Calculated properties

W2MoSi6 (space group C222) (-3% equibiaxial strain in (010), other strain components zero) was studied in HSE03 (remark: doubtful: so small a gap may close between the k-points), where its computed band-gap energy equals 0.03 eV.

As measured, unstrained TiSi2 (face-centred orthorhombic, Fddd) has a band gap of 0 eV (a metal, no gap). C54 TiSi2 (space group Fddd) (+3% biaxial strain in the (001) plane) was studied in GGA-PBEsol, where its computed band-gap energy equals 0.00 eV.

Within GGA-PBEsol, Ni2AgGe (space group Fm-3m) is found to have a computed band-gap energy of 0.00 eV.

As measured, unstrained MgO (rock salt, Fm-3m) has a band gap of 7.7 eV. B4 magnesium monoxide (at the lattice parameters of ZnO) was studied in r2SCAN+D4, where its computed band-gap energy equals 4.40 eV.

Within LDA, ordered Mg0.25Cd0.5Hg0.25Te (space group Pm) is found to have a computed band-gap energy of 0.48 eV.

H2GeMoO6 (space group R-3) (at the lattice parameters of H2SnMoO6) was studied in HSE, where its computed band-gap energy equals 2.33 eV.

Within GGA-PBE, InAl5P6 (space group Cm) (-2% uniaxial strain along [010]) is found to have a computed band-gap energy of 1.57 eV.

ordered Sn0.1Si0.4Ge0.5 (space group R3m) ((11-20) in-plane biaxial strain of -1%) was studied in GGA-PBE, where its computed band-gap energy equals 0.00 eV.

PbSiCSn (space group R3m) (at 3 GPa) was studied in GGA-PBE, where its computed band-gap energy equals 0.00 eV.

Within PBEsol0, La2YAlO6 (space group P-6m2) (at the lattice parameters of La2ScAlO6) is found to have a computed band-gap energy of 5.79 eV.

ordered Mg0.75Zn0.25O (space group R-3m) (-1% [11-20] uniaxial strain) was studied in r2SCANh, where its computed band-gap energy equals 4.75 eV.

Within HSEsol, ordered W0.5Mo0.5S1.5Se0.5 (space group P3m1) is found to have a computed band-gap energy of 1.24 eV.